Computed values

Task: estimate the LAK on r2SCAN geometries result for a hydroxyl's O at interstitial H (charge +1) in a-GaZnO (Ga:Zn = 1:2) (remark: such values missed their lab check; a learned potential made the glass; most sites include a lasting rearrangement of the glass).
Answer: size of the quadrupole coupling C_Q of ¹⁷O (mean over 8 sites) 6.03 MHz, size of the quadrupole coupling C_Q of ¹⁷O (lowest of 8 sites) 4.82 MHz, size of the quadrupole coupling C_Q of ¹⁷O (highest of 8 sites) 6.79 MHz and scatter (1σ) of the size of the quadrupole coupling C_Q of ¹⁷O (over 8 sites) 0.70 MHz

Q: What does r2SCAN give for the O atom (of those within 4 Å) whose 1s level changes most at an O vacancy holding one H (charge +1) in amorphous InGaZnO4 (cooled at 270 K/ps) (remark: such values missed their lab check; a learned potential made the glass; some sites include a lasting rearrangement of the glass)?
A: The size of the quadrupole coupling C_Q of ¹⁷O (mean over 24 sites) is 3.95 MHz, the size of the quadrupole coupling C_Q of ¹⁷O (lowest of 24 sites) is 0.87 MHz, the size of the quadrupole coupling C_Q of ¹⁷O (highest of 24 sites) is 6.82 MHz, the scatter (1σ) of the size of the quadrupole coupling C_Q of ¹⁷O (over 24 sites) is 1.65 MHz, the size of the quadrupole coupling C_Q of ¹⁷O (mean over the 3 sites where it's bonded to 1 Ga and 2 Zn) is 3.84 MHz and the size of the quadrupole coupling C_Q of ¹⁷O (mean over the 3 sites where it's bonded to 2 In and 1 Ga) is 5.79 MHz.

Task: estimate the HSE06 on r2SCAN geometries result for the O atom (of those within 4 Å) whose 1s level changes most at an O vacancy holding two H (charge 0) in amorphous indium gallium zinc oxide with an atomic ratio of In:Ga:Zn = 2:1:2 (remark: such values missed their lab check; a learned potential made the glass; some sites include a lasting rearrangement of the glass).
Answer: size of the quadrupole coupling C_Q of ¹⁷O (mean over 4 sites) 3.27 MHz, size of the quadrupole coupling C_Q of ¹⁷O (lowest of 4 sites) 2.59 MHz, size of the quadrupole coupling C_Q of ¹⁷O (highest of 4 sites) 3.95 MHz and scatter (1σ) of the size of the quadrupole coupling C_Q of ¹⁷O (over 4 sites) 0.61 MHz

Q: What does HSE06 on r2SCAN geometries give for the O atom (of those within 4 Å) whose 1s level changes most at an O vacancy holding one H (charge -1; with two electrons trapped on metals) in amorphous indium gallium zinc oxide with an atomic ratio of In:Ga:Zn = 3:2:1 (remark: such values missed their lab check; a learned potential made the glass; most sites may ionize in a larger cell; some sites include a lasting rearrangement of the glass; most sites are probably less stable than at charge +1)?
A: The size of the quadrupole coupling C_Q of ¹⁷O (mean over 6 sites) is 3.75 MHz, the size of the quadrupole coupling C_Q of ¹⁷O (lowest of 6 sites) is 2.84 MHz, the size of the quadrupole coupling C_Q of ¹⁷O (highest of 6 sites) is 5.21 MHz and the scatter (1σ) of the size of the quadrupole coupling C_Q of ¹⁷O (over 6 sites) is 1.04 MHz.

Q: What does LAK on r2SCAN geometries give for the O atom (of those within 4 Å) whose 1s level changes most at interstitial H (charge -1) in amorphous In-Zn oxide (In:Zn = 1:2) (remark: such values missed their lab check; a learned potential made the glass; some sites may ionize in a larger cell; some sites aren't minima in HSE06; some sites include a lasting rearrangement of the glass; most sites probably have a lower form)?
A: The size of the quadrupole coupling C_Q of ¹⁷O (mean over 8 sites) is 2.54 MHz, the size of the quadrupole coupling C_Q of ¹⁷O (lowest of 8 sites) is 1.05 MHz, the size of the quadrupole coupling C_Q of ¹⁷O (highest of 8 sites) is 4.54 MHz and the scatter (1σ) of the size of the quadrupole coupling C_Q of ¹⁷O (over 8 sites) is 1.06 MHz.

Task: estimate the HSE06 on r2SCAN geometries result for the O atom (of those within 4 Å) whose 1s level changes most at an O vacancy holding one H (charge -1; with two electrons trapped on metals) in amorphous indium gallium zinc oxide with an atomic ratio of In:Ga:Zn = 3:1:2 (remark: such values missed their lab check; a learned potential made the glass; most sites may ionize in a larger cell; some sites include a lasting rearrangement of the glass; most sites are probably less stable than at charge +1).
Answer: size of the quadrupole coupling C_Q of ¹⁷O (mean over 10 sites) 4.01 MHz, size of the quadrupole coupling C_Q of ¹⁷O (lowest of 10 sites) 1.42 MHz, size of the quadrupole coupling C_Q of ¹⁷O (highest of 10 sites) 5.74 MHz and scatter (1σ) of the size of the quadrupole coupling C_Q of ¹⁷O (over 10 sites) 1.55 MHz

Task: estimate the LAK on r2SCAN geometries result for the O atom (of those within 4 Å) whose 1s level changes most at an O vacancy (charge +2) in amorphous indium gallium zinc oxide with an atomic ratio of In:Ga:Zn = 4:1:1 (remark: such values missed their lab check; a learned potential made the glass; some sites include a lasting rearrangement of the glass).
Answer: size of the quadrupole coupling C_Q of ¹⁷O (mean over 16 sites) 3.84 MHz, size of the quadrupole coupling C_Q of ¹⁷O (lowest of 16 sites) 1.82 MHz, size of the quadrupole coupling C_Q of ¹⁷O (highest of 16 sites) 5.90 MHz, scatter (1σ) of the size of the quadrupole coupling C_Q of ¹⁷O (over 16 sites) 1.19 MHz, size of the quadrupole coupling C_Q of ¹⁷O (mean over the 3 sites where it's bonded to 2 In and 1 Ga) 4.62 MHz and size of the quadrupole coupling C_Q of ¹⁷O (mean over the 3 sites where it's bonded to 2 In, 1 Ga and 1 Zn) 2.91 MHz

Q: What does LAK on r2SCAN geometries give for the O atom (of those within 4 Å) whose 1s level changes most at an O vacancy (charge 0) in amorphous indium gallium zinc oxide with an atomic ratio of In:Ga:Zn = 1:1:4 (remark: such values missed their lab check; a learned potential made the glass; some sites may ionize in a larger cell; some sites include a lasting rearrangement of the glass)?
A: The size of the quadrupole coupling C_Q of ¹⁷O (mean over 16 sites) is 2.86 MHz, the size of the quadrupole coupling C_Q of ¹⁷O (lowest of 16 sites) is 1.14 MHz, the size of the quadrupole coupling C_Q of ¹⁷O (highest of 16 sites) is 5.11 MHz, the scatter (1σ) of the size of the quadrupole coupling C_Q of ¹⁷O (over 16 sites) is 1.15 MHz, the size of the quadrupole coupling C_Q of ¹⁷O (mean over the 4 sites where it's bonded to 1 Ga and 3 Zn) is 2.08 MHz and the size of the quadrupole coupling C_Q of ¹⁷O (mean over the 4 sites where it's bonded to 4 Zn) is 2.05 MHz.

Task: estimate the LAK on r2SCAN geometries result for the O atom (of those within 4 Å) whose 1s level changes most at an O vacancy holding one H (charge +1) in amorphous indium gallium zinc oxide with an atomic ratio of In:Ga:Zn = 1:3:2 (remark: such values missed their lab check; a learned potential made the glass).
Answer: size of the quadrupole coupling C_Q of ¹⁷O (mean over 17 sites) 3.80 MHz, size of the quadrupole coupling C_Q of ¹⁷O (lowest of 17 sites) 1.34 MHz, size of the quadrupole coupling C_Q of ¹⁷O (highest of 17 sites) 6.04 MHz, scatter (1σ) of the size of the quadrupole coupling C_Q of ¹⁷O (over 17 sites) 1.40 MHz, size of the quadrupole coupling C_Q of ¹⁷O (mean over the 5 sites where it's bonded to 2 Ga and 1 Zn) 4.64 MHz and size of the quadrupole coupling C_Q of ¹⁷O (mean over the 3 sites where it's bonded to 3 Ga) 4.67 MHz

Q: What does LAK on r2SCAN geometries give for the O atom (of those within 4 Å) whose 1s level changes most at interstitial H (charge -1) in amorphous indium gallium zinc oxide with an atomic ratio of In:Ga:Zn = 1:3:6 (remark: such values missed their lab check; a learned potential made the glass; some sites include a lasting rearrangement of the glass; most sites probably have a lower form)?
A: The size of the quadrupole coupling C_Q of ¹⁷O (mean over the 3 sites where it's bonded to 1 Ga and 3 Zn) is 2.55 MHz.

Task: estimate the HSE06 on r2SCAN geometries result for the O atom (of those within 4 Å) whose 1s level changes most at an O vacancy (charge +2) in amorphous indium gallium zinc oxide with an atomic ratio of In:Ga:Zn = 5:1:3 (remark: such values missed their lab check; a learned potential made the glass; some sites aren't minima in HSE06; some sites include a lasting rearrangement of the glass).
Answer: size of the quadrupole coupling C_Q of ¹⁷O (mean over 16 sites) 3.35 MHz, size of the quadrupole coupling C_Q of ¹⁷O (lowest of 16 sites) 1.64 MHz, size of the quadrupole coupling C_Q of ¹⁷O (highest of 16 sites) 6.03 MHz, scatter (1σ) of the size of the quadrupole coupling C_Q of ¹⁷O (over 16 sites) 1.55 MHz, size of the quadrupole coupling C_Q of ¹⁷O (mean over the 3 sites where it's bonded to 2 In and 2 Zn) 2.48 MHz and size of the quadrupole coupling C_Q of ¹⁷O (mean over the 4 sites where it's bonded to 3 In and 1 Zn) 2.25 MHz

Q: What does HSE06 on r2SCAN geometries give for the O atom (of those within 4 Å) whose 1s level changes most at an O vacancy (charge +2) in a-InGaO (In:Ga = 1:5) (remark: such values missed their lab check; a learned potential made the glass; some sites aren't minima in HSE06; some sites include a lasting rearrangement of the glass)?
A: The size of the quadrupole coupling C_Q of ¹⁷O (mean over 8 sites) is 5.41 MHz, the size of the quadrupole coupling C_Q of ¹⁷O (lowest of 8 sites) is 2.96 MHz, the size of the quadrupole coupling C_Q of ¹⁷O (highest of 8 sites) is 7.27 MHz and the scatter (1σ) of the size of the quadrupole coupling C_Q of ¹⁷O (over 8 sites) is 1.60 MHz.

Q: What does HSE06 on r2SCAN geometries give for a hydroxyl's O at interstitial H (charge +1) in amorphous In-Ga-Zn oxide (In:Ga:Zn = 2:2:1) (remark: such values missed their lab check; a learned potential made the glass; some sites include a lasting rearrangement of the glass)?
A: The size of the quadrupole coupling C_Q of ¹⁷O (mean over the 3 sites where it's bonded to 2 In and 1 Ga) is 5.73 MHz, the size of the quadrupole coupling C_Q of ¹⁷O (mean over the 4 sites where it's bonded to 2 In and 1 Zn) is 5.44 MHz, the size of the quadrupole coupling C_Q of ¹⁷O (mean over the 3 sites where it's bonded to 3 In) is 4.26 MHz, the size of the quadrupole coupling C_Q of ¹⁷O (mean over the 5 sites where it's bonded to 1 In and 1 Ga) is 5.72 MHz, the size of the quadrupole coupling C_Q of ¹⁷O (mean over the 4 sites where it's bonded to 1 In, 1 Ga and 1 Zn) is 5.63 MHz and the size of the quadrupole coupling C_Q of ¹⁷O (mean over the 3 sites where it's bonded to 1 In and 1 Zn) is 6.27 MHz.

Q: What does r2SCAN give for the O atom (of those within 4 Å) whose 1s level changes most at an O vacancy (charge +2) in amorphous-phase In2O3 (remark: such values missed their lab check; a learned potential made the glass; some sites aren't minima in HSE06; some sites include a lasting rearrangement of the glass)?
A: The size of the quadrupole coupling C_Q of ¹⁷O (mean over 16 sites) is 3.36 MHz, the size of the quadrupole coupling C_Q of ¹⁷O (lowest of 16 sites) is 1.46 MHz, the size of the quadrupole coupling C_Q of ¹⁷O (highest of 16 sites) is 6.19 MHz, the scatter (1σ) of the size of the quadrupole coupling C_Q of ¹⁷O (over 16 sites) is 1.49 MHz, the size of the quadrupole coupling C_Q of ¹⁷O (mean over the 9 sites where it's bonded to 3 In) is 4.29 MHz and the size of the quadrupole coupling C_Q of ¹⁷O (mean over the 7 sites where it's bonded to 4 In) is 2.16 MHz.

Q: What does HSE06 on r2SCAN geometries give for the O atom (of those within 4 Å) whose 1s level changes most at an O vacancy (charge 0) in amorphous In-Ga oxide (In:Ga = 1:1) (remark: such values missed their lab check; a learned potential made the glass; some sites may ionize in a larger cell; some sites aren't minima in HSE06; some sites include a lasting rearrangement of the glass)?
A: The size of the quadrupole coupling C_Q of ¹⁷O (mean over 16 sites) is 4.39 MHz, the size of the quadrupole coupling C_Q of ¹⁷O (lowest of 16 sites) is 1.62 MHz, the size of the quadrupole coupling C_Q of ¹⁷O (highest of 16 sites) is 6.12 MHz and the scatter (1σ) of the size of the quadrupole coupling C_Q of ¹⁷O (over 16 sites) is 1.48 MHz.

Q: What does r2SCAN give for a hydroxyl's O at an O vacancy holding two H (charge +2) in amorphous In-Ga-Zn oxide (In:Ga:Zn = 3:1:1) (remark: such values missed their lab check; a learned potential made the glass)?
A: The size of the quadrupole coupling C_Q of ¹⁷O (mean over 4 sites) is 5.45 MHz, the size of the quadrupole coupling C_Q of ¹⁷O (lowest of 4 sites) is 4.66 MHz, the size of the quadrupole coupling C_Q of ¹⁷O (highest of 4 sites) is 6.08 MHz and the scatter (1σ) of the size of the quadrupole coupling C_Q of ¹⁷O (over 4 sites) is 0.71 MHz.